HSE06 ΔSCF on r2SCAN geometries run on low-density amorphous InGaZnO4 (5.53 g/cm³), Ga atom (neighbours O at 1.83, 1.85 and 1.87 Å; H at 1.63 Å; nearest metal Ga at 3.10 Å; 1.63 Å from the defect) at an O vacancy holding one H (charge +1; as H on metal; the missing O was bonded to 1 Ga and 2 Zn; nearest metals Ga at 1.7 Å, Zn at 1.8 Å, Zn at 2.4 Å, Zn at 3.3 Å and Zn at 3.4 Å) (remark: not checked against measurements; a learned potential made the glass; without the cell's charged background, about 0.2 eV higher per unit of positive charge) finished: ΔBE(Ga 2p) relative to the Ga mean in the defect-free film = 0.49 eV
HSE06 ΔSCF on r2SCAN geometries run on non-crystalline Ga2O3, Ga atom (with a share of the trapped electrons; neighbours O at 1.90, 1.94 and 1.99 Å; nearest metal Ga at 2.46 Å; 1.87 Å from the defect) at an O vacancy (charge 0; the missing O was bonded to 3 Ga; nearest metals Ga at 1.7 Å, Ga at 1.9 Å, Ga at 3.1 Å, Ga at 3.2 Å and Ga at 3.7 Å) (remark: not checked against measurements; a learned potential made the glass; includes a lasting rearrangement of the glass) finished: ΔBE(Ga 2p) relative to the Ga mean in the defect-free film = -0.49 eV